Calculated properties

| Crystal | Symmetry | Case | Theory | Remark | Result |
|---|---|---|---|---|---|
| Au2AgSn | Amm2 | +1.5% uniaxial strain parallel to [001] | PBEsol | - | density of states within about 0.2 eV of the Fermi energy 0.290 states/eV per atom; strain-induced change in total energy 0.179 meV/atom; σ (uniaxial, tension positive) 0.331 GPa |
| Sr2RuNbO6 | P4/mmm | - | MACE-MPA-0 (machine-learned potential) | - | elastic tensor component C44 55.47 GPa; ν_VRH 0.315; speed of sound (longitudinal, polycrystalline) 6.425 km/s; polycrystalline transverse sound velocity 3.339 km/s; ΘD (elastic) 469.2 K |
| ScInY2O6 | R3 | - | WC | - | computed smallest direct gap 3.939 eV |
| perovskite MgGeO3 | Pnma | - | LAK | - | electron effective mass 0.40 mₑ |
| ZrS2 (zirconium disulfide) | P2_1/c | - | PBE+D3(BJ) | - | ΔE relative to P42/nmc -166.9 meV/atom |
| GeBi4Te7 | P-3m1 | - | GFN1-xTB (tight binding) | without LO-TO splitting | highest phonon wavenumber at q = 0 (without LO–TO splitting) 194 1/cm |
| Ni3Ag3Sn2 | Pmm2 | - | PET-OMat-S (machine-learned potential) | - | volume per atom 16.1 Å³ per atom |
| In5AlP6 | P-4m2 | - | WC | - | electron effective mass 0.08 mₑ |